Computed values

Calculations on Sn on Hf's site next to a vacancy of O in monoclinic HfO2 in P21/c (on the O site with 3 Hf neighbours at a mean 2.08 Å, net spin 0 μB at charge +2 and 1 μB at charge +1, in a metastable form at charge +2) with DD-r²SCAN (remark: one charge is never the lowest (negative U)) yield a transition level above valence band (+2/+1) of 3.61 eV and a transition level below conduction band (+2/+1) of 2.97 eV.
With PBEsol ΔSCF on r²SCAN+rVV10 geometries, we obtain for an O atom (bonded to C, and to Zn of the surface) of intact adsorbed dicobalt hexacarbonyl tert-butylacetylene on bare a-InGaZnO<sub>4</sub> (coverage = 0.86/nm2) (remark: not checked against measurements; one small patch, and a learned potential made the glass) a core-level O 1s binding-energy shift (relative to O bonded to C in gaseous CCTBA) of -0.04 eV.